Computed values

1. (2×1) phase of H-capped Si(001), reaction SiH3CH3(g) + H* → SiH2CH3* + H2(g) (exchange with a surface group; the two bonds swap partners) at a surface Si atom, periodic cell with a 2.36 nm² cross section: HSE06-D3(BJ)//r2SCAN+rVV10 (remark: not checked against measurements) adsorption energy before reaction (negative if bound) -0.34 eV, reaction energy (from the separated reactants to the separated products) -0.31 eV, reaction energy (from the separated reactants to the adsorbed products, before desorption) -0.38 eV, desorption energy of the gaseous product 0.07 eV
2. loss of one H atom from adsorbed CHNH to the Rh(111) surface, leaving HCN* and H*: optB88-vdW//rev-vdW-DF2 (remark: not checked against measurements) reaction energy (each species adsorbed separately) 0.22 eV
3. amorphous In-Ga-Zn oxide (In:Ga:Zn = 2:1:2), Zn atom (bonded to 4 O at 1.87 to 2.12 Å), defect-free, quenched sample 2: LAK on r2SCAN geometries (remark: such values missed their lab check; a learned potential made the glass; the sign means little, as η is near 1) quadrupole coupling C_Q of ⁶⁷Zn 33.7 MHz
4. SiF<sub>4</sub> adsorbed on the Si/Ti termination of Ti<sub>5</sub>Si<sub>3</sub>(0001): RPBE//rev-vdW-DF2 (remark: the same calculation in rev-vdW-DF2 missed its lab check; the program warned about an electronic state) adsorption energy (negative if bound) -0.56 eV, formation energy (against HF(g), SiH4(g) and H2(g)) -5.19 eV
5. Al(iPr-amd)Cl adsorbed on Al/Ni-terminated NiAl(110), iPr-amd: N,N'-diisopropylacetamidinate: rev-vdW-DF2 shortest bond from adsorbate Al to surface Ni 2.35 Å, shortest bond from adsorbate Al to surface Al 3.01 Å, shortest bond from adsorbate Cl to surface Al 2.57 Å, Al-C bond length within the adsorbate 2.36 Å, longest C-C bond length within the adsorbate 1.53 Å, longest Al-N bond length within the adsorbate 1.94 Å
6. polar orthorhombic (Pca21) Hf0.5Zr0.5O2 with La on 12.5% of the cation sites and Nb on 12.5% of the cation sites, stress-free, one quasi-random Hf12Zr12La4Nb4O64 cell, uniform polarization reversal through the tetragonal structure: r2SCAN+rVV10 volume per cation site (at the transition state) 35.17 Å³, calculated band gap (at the transition state) 3.61 eV
7. SiO<sub>2</sub> on fully strained Si<sub>0.75</sub>Ge<sub>0.25</sub>(110) (a<sub>∥</sub> = a_Si), Si dangling bond (backed by three Si, a centre of the Pb family) near the interface, 0.9 Å into the Si0.75Ge0.25 from interface 1, total charge 0, reaction: Si• + H2 → Si-H + H: HSE06 + transition-state theory with a kT/h prefactor (remark: one path at one site in one model; the released atom ends up bonded, not free; the products have a lower arrangement; this method missed its lab check) log10 of the zero-point-corrected reverse rate per second (at 125 °C) 5.6, log10 of the zero-point-corrected reverse rate per second (at 400 °C) 8.8
8. In-Ga-Zn oxide (amorphous, 1:1:2 metal atomic ratio), O atom (neighbours Zn at 1.94 Å (which has 3 O), Zn at 1.96 Å (4 O), Zn at 2.11 Å (4 O), Zn at 2.26 Å (4 O); 2.72 Å from the defect) at an O vacancy (charge 0; the missing O was bonded to 1 In, 1 Ga and 2 Zn; nearest metals Ga at 1.7 Å, Zn at 1.7 Å, In at 1.8 Å, Zn at 2.3 Å and In at 3.4 Å): r2SCAN ΔSCF (remark: not checked against measurements; a learned potential made the glass) core-level O 1s binding-energy shift (relative to its element's mean in the defect-free film) -0.18 eV
9. tetragonal polymorph of ZrO<sub>2</sub> (P42/nmc) with 12.5% of its cations replaced by Al, one cation plane normal to the polar phase's b axis being filled before the adjacent one is started, and 3.12% of its O sites left vacant to balance the charge, Zr<sub>28</sub>Al<sub>4</sub>O<sub>62</sub> supercell, zero stress: r2SCAN+rVV10 (remark: not checked against measurements) mean optical permittivity 4.86
10. elementary step CH<sub>3</sub>CH* + * → CH<sub>3</sub>* + CH* on tetragonal WSi<sub>2</sub>(112) with Si termination: optB88-vdW//rev-vdW-DF2 (remark: not checked against measurements; the surface itself rearranges) reaction energy (each species adsorbed separately) -0.81 eV
11. gas-phase dissociative ionization e⁻ + W(NtBu) → W⁺ + NtBu + 2 e⁻: CCSD(T)//ωB97X-D3(BJ) (remark: not checked against measurements; a large triples correction) thermochemical threshold energy at 0 K 13.21 eV
12. CH<sub>3</sub>NH<sub>2</sub>(ads) → CH<sub>3</sub>NH(ads) + H(ads) on Ni-terminated δ-Ni<sub>2</sub>Si(100) (axes b < a < c): harmonic transition-state theory on optB88-vdW//rev-vdW-DF2 (remark: the same calculation in rev-vdW-DF2 missed its lab check on barriers) log10 of the forward rate constant in s⁻¹ (200 °C) -1.2, log10 of the forward rate constant in s⁻¹ (300 °C) 1.2, log10 of the forward rate constant in s⁻¹ (400 °C) 2.8, log10 of the backward rate constant in s⁻¹ (300 °C, per site at unit coverages) 2.6, log10 of the reaction probability per collision from the gas (300 °C) -3.3
13. reaction MoHCp(CO)2* → MoHCp(CO)* + CO* on Mo(110): RPBE//rev-vdW-DF2 (remark: this method puts whole depositions too far uphill) reaction energy (each species adsorbed separately) 0.06 eV
14. gas-phase ion-pair formation e⁻ + BCl2(NHMe) → BCl(NHMe)⁺ + Cl⁻ + e⁻: ωB97M-V//ωB97X-D3(BJ) (remark: not checked against measurements) thermochemical threshold energy at 0 K 8.16 eV
15. surface-bound HI on silicon-terminated tetragonal MoSi<sub>2</sub>(112): optB88-vdW//rev-vdW-DF2 (remark: the same calculation in rev-vdW-DF2 missed its lab check on binding energies; some starts fell apart, so it may be short-lived) harmonic free energy of adsorption at 10 Pa (200 °C) 0.67 eV, harmonic free energy of adsorption at 10 Pa (300 °C) 0.88 eV, harmonic free energy of adsorption at 10 Pa (400 °C) 1.09 eV
16. hydroxylated monoclinic HfO2(-111), with 2.3 terminal OH and 2.3 bridging OH per nm², C atom (in C6H15HfN2; bonded to 3 H and C; C-C 1.51 Å) of the adsorbed product of the step O-Hf(NEtMe)3* → O-Hf(NEtMe)(NMeCHMe)* + HNEtMe (earlier: Hf(NEtMe)4 binds at O-H and loses NEtMe as HNEtMe), coverage 0.76 per nm²: r2SCAN ΔSCF on r2SCAN+rVV10 geometries (remark: its lab check passed, but had no case like this; the product may have lower forms) core-level C 1s binding energy (from the vacuum level of the adsorbate-free surface, calibrated to one measured line) 289.57 eV